First-principles data

According to r²SCAN-L, the (110) Sn₂HgS₃ surface (I4/mmm) (11.5 Å thick) has an ionization potential of 4.38 eV.

At the rev-vdW-DF2 level, SiSbTe₂S (P1) shows an optical absorption threshold at 10 per micron of 1.380 eV, an optical reflectance for 589 nm light of 50.28 %, an index of refraction n for 589 nm light of 4.712, a k (589 nm) of 2.299, an index of refraction n for 193 nm light of 1.336 and a k (193 nm) of 2.071.

At the DFT-LDA level, As substituting for Se (site 2 of 2) in Zn4SSe3 (P-4m2) (1 in 12) shows a computed largest E_g near the Fermi energy of 1.100 eV and a computed E_gap (HOMO-LUMO) of 0.000 eV.

According to r2SCAN meta-GGA, Zn substituting for Pd (site 4 of 4) in ZrMn2Pd9 (P4/mmm) (1 in 18) (remark: doubtful: it includes the strain energy of another functional's geometry) has an energy of substitution of -0.41 eV.

At the HSE06 hybrid DFT level, a Gd substitutional on Ba (GdBa) in tetragonal barium dioxide (substituted fraction x = 1/8) (remark: doubtful) shows a computed largest E_g near the Fermi energy of 2.921 eV.

According to DFT (PBEsol), a Ta substitutional on vanadium (Ta_V) in Zr₂V₃Cr (R3̄m) (substituted fraction x = 1/12) has a N(E) within ~0.4 eV of E_F of 1.443 states/eV per atom.

According to PET-OMat-S (machine-learned potential), an I substitutional on Te (ITe) in NaGaTe₂ (I4̄2d) (substituted fraction x = 1/16) has an energy of substitution of 0.01 eV.

According to HSE06 hybrid DFT, ordered AgGaTe₁.₅Se₀.₅ (Fmm2) (remark: doubtful) has a computed electronic band gap of 0.48 eV.